r2SCAN gives hexagonal ruthenium metal (P63/mmc, #194) (under negative hydrostatic pressure) (remark: past the first instability in r2SCAN) a lowest phonon frequency at 10% mean linear strain (small-supercell wavevectors, translational modes excluded, negative if imaginary) of -2.13 THz. r2SCAN gives cubic ruthenium aluminide (Pm-3m, #221) (under equibiaxial tensile strain in the (110) plane, relaxed along the normal) (remark: run without spin, though a magnetic state lies lower at the highest stress; past the first instability in r2SCAN) a frequency of the softest non-translational phonon mode in a small supercell under 8% biaxial strain (negative values denote imaginary modes) of -1.55 THz and a frequency of the softest non-translational phonon mode in a small supercell under 10% biaxial strain (negative values denote imaginary modes) of -2.79 THz.